Calculated properties

amorphous mixed oxide of indium, gallium and zinc in the atomic proportions 4:1:1, In atom (bonded to 5 O and 1 H; to 6 O without the defect; 2.08 Å from the defect) at an O vacancy holding one H (charge +1; as H on metal; the missing O was bonded to 2 In, 1 Ga and 1 Zn; nearest metals Ga at 1.6 Å, Zn at 2.1 Å, In at 2.4 Å, In at 2.5 Å and Ga at 3.2 Å) by r2SCAN meta-GGA (remark: not checked against measurements; a learned potential made the glass; without the cell's charged background, about 0.2 eV higher per unit of positive charge; with the core hole its sign may differ) → initial-state In 1s binding-energy shift (relative to its element's mean in the defect-free film) 0.20 eV, initial-state In 1s binding-energy shift (relative to the same atom without the defect) 0.07 eV